First-principles data

C16H14IN3Se2 in P1 | HSE06+D3(BJ) (remark: doubtful) | hole mass (harmonic mean over directions): 3.789 m_e
Ag2CdSnTe4 in I-42m | MGGAC | hole mass (harmonic mean over directions): 0.257 m_e | median energy of the optical transitions: 4.348 eV
Mg2Cd2HgTe5 in Cm, (001) in-plane biaxial strain of -1% | DFT (LDA) | hole mass (harmonic mean over directions): 0.209 m_e
KGaS2 in C2 | DFT-PBEsol (remark: doubtful) | hole mass (harmonic mean over directions): 1.058 m_e
Pb2FeH6 in Fm-3m | SCAN | hole mass (harmonic mean over directions): 0.831 m_e | median energy of the optical transitions: 4.987 eV
ScGa3Al3N7 in Cm, -1.5% [010] uniaxial strain | DFT (r2SCAN) | hole mass (harmonic mean over directions): 0.994 m_e | energy relative to the unstrained cell: 2.481 meV/atom | uniaxial stress, positive in tension: -4.508 GPa
WSSe in Pm, +2.25% [001] uniaxial strain | GFN1-xTB (tight binding) (remark: doubtful: it relaxed to a cell whose proportions differ from the given one's by over 8%) | hole mass (harmonic mean over directions): 1.112 m_e | energy relative to the unstrained cell: 1.986 meV/atom | uniaxial stress, positive in tension: 1.486 GPa
YTaO4 in P-4m2, at 2.5 GPa | GLLB-SC | hole mass (harmonic mean over directions): 1.338 m_e
C2N2O3 in Pnma | MS-PBEl (remark: doubtful) | hole mass (harmonic mean over directions): 3.767 m_e
TiSnPtS6 in R3, +2% biaxial strain in the (0001) plane, other dimensions held | TASK | hole mass (harmonic mean over directions): 1.225 m_e
Al3N2P in Cmc2_1 | DFT (r2SCAN) (remark: doubtful) | hole mass (harmonic mean over directions): 0.976 m_e
B2PN in Pm | GFN1-xTB (tight binding) (remark: doubtful) | hole mass (harmonic mean over directions): 0.497 m_e
C4H12Br2CuN20 in P4nc | r²SCAN+D3(BJ)-ATM | hole mass (harmonic mean over directions): 1.158 m_e | largest spin moment on one atom: 0.688 μB
NaScBi2O6 in R3 | DFT (r2SCAN) | hole mass (harmonic mean over directions): 1.700 m_e
MgZnMo2N4 in P-3m1 | DFT (r2SCAN) | hole mass (harmonic mean over directions): 0.653 m_e
C10H8N2 in P21/c | r²SCAN+rVV10 (remark: doubtful) | hole mass (harmonic mean over directions): 3.795 m_e
Ba3SrW2O6F8 in P1 | DFT-PBEsol (remark: doubtful) | hole mass (harmonic mean over directions): 2.445 m_e
Cd3PbS2Te2 in R3m | MS0 | hole mass (harmonic mean over directions): 0.324 m_e
Sr3Al2O6 in I4/mmm, (100) in-plane biaxial strain of +2.4% | PBEsol+D3(BJ) | hole mass (harmonic mean over directions): 1.077 m_e
Cs2GeCl2At2 in I4/mmm | TASK | hole mass (harmonic mean over directions): 0.535 m_e
C28H12F4N4O2S2 in P-1, at 1 GPa | rVV10 (remark: doubtful: the gap is so narrow that the bands may be inverted) | hole mass (harmonic mean over directions): 1.121 m_e
Ca2LaTaO6 in R-3 | SOGGA | hole mass (harmonic mean over directions): 2.761 m_e | shear modulus (Hill average): 63.00 GPa | Young's modulus (Hill average): 163.4 GPa | elastic constant C11: 249.1 GPa | elastic constant C12: 116.6 GPa
C4Br6 in R-3m, at 4.5 GPa | rVV10 | hole mass (harmonic mean over directions): 0.849 m_e
MgGeO3 in Pbca, -0.75% biaxial strain in the (001) plane | DFT-PBEsol (remark: doubtful) | hole mass (harmonic mean over directions): 6.134 m_e